Computed values

Ge2Si3O10 (C2), +1% biaxial strain in the (001) plane; HSE06@PBE; theoretical band-gap energy 6.24 eV
B4N3P (P3m1); LDA; theoretical band-gap energy 0.00 eV
F4MgNi (Cmmm); PBE+U; theoretical band-gap energy 4.74 eV
Li3N (P6/mmm), +1% biaxial strain in the (0001) plane, other dimensions held; HSE06@PBE; theoretical band-gap energy 2.05 eV; vs experimental value: unstrained Li3N (P6/mmm): band gap 2.2 eV (300 K)
Cr4SeTe3 (P4mm); rev-vdW-DF2 (remark: not the ground state); theoretical band-gap energy 0.00 eV
Ga2InN3 (P3m1); LDA; theoretical band-gap energy 0.65 eV
GeMg2N4Sn (Pc), +2% biaxial strain in the (001) plane, other dimensions held; HSE06@PBE; theoretical band-gap energy 2.53 eV
SnSiO4 (P21); HSE06@PBE; theoretical band-gap energy 4.25 eV
Al2O6PbZn (P-6m2), on the lattice of ZnSc2PbO6; r²SCAN; theoretical band-gap energy 0.00 eV
BrClHg2P2Zn2 (P3m1); WC; theoretical band-gap energy 0.00 eV
GePdPtSi (Pm), +2% biaxial strain in the (010) plane; vdW-DF-cx; theoretical band-gap energy 0.00 eV
Ba2SrSi6N2O12 (P3), at 12 GPa; HSE06@PBE; theoretical band-gap energy 6.76 eV
N2TaW (P4/mmm), on the lattice of TaNbN2; revTPSS; theoretical band-gap energy 0.00 eV
HfO4Ti (P21/m); LDA; theoretical band-gap energy 2.78 eV; vs experimental value: HfO4Ti (orthorhombic, Pbcn): optical gap 3.42 eV (nanostructure, nanocrystalline sputtered film, allowed indirect transition, optical transmission)
LiCl (P63mc), +1.5% shear strain between [0001] and [11-20]; HSE06@PBE; theoretical band-gap energy 7.29 eV; vs experimental value: unstrained LiCl (Fm-3m): band gap 9.33 eV
AuCuLi4Sb2 (R3m), +3% biaxial strain in the (0001) plane; optB88-vdW; theoretical band-gap energy 0.00 eV
InAlO3 (R3); HSE06@PBE; theoretical band-gap energy 4.23 eV
Al2O6SrTi (R32), at 2.5 GPa; HSE06; theoretical band-gap energy 3.12 eV
HfO6SnSr2 (Fm-3m); GW (G₀W₀@PBE); theoretical band-gap energy 5.33 eV
Bi3SbSe6, sheet; HSE06@PBE; theoretical band-gap energy 1.23 eV
SnSi3O8 (P2/m), +1.6% biaxial strain in the (001) plane; PBE0@PBE; theoretical band-gap energy 5.57 eV
MoN8Nb7 (Pmm2), +0.8% biaxial strain in the (010) plane; rev-vdW-DF2; theoretical band-gap energy 0.00 eV
Sc3GaN4 (C2/m); PBE; theoretical band-gap energy 0.62 eV
WO3 (P4/nmm), -2% biaxial strain in the (001) plane; PBEsol; theoretical band-gap energy 0.54 eV; vs experimental value: unstrained WO3 (monoclinic, P21/c): band gap 2.8 eV